Q: What does r2SCAN meta-GGA give for a •N≡Ga3 dangling bond with the N replaced by S, near the interface of Si$_3$N$_4$ on polar-face GaN (1.1 Å into the GaN from interface 2, the N face, (000-1), of GaN against Si3N4) (remark: one site in one model; shallow levels aren't counted)?
A: The sole stable charge state within the GaN band gap is 0.00 e.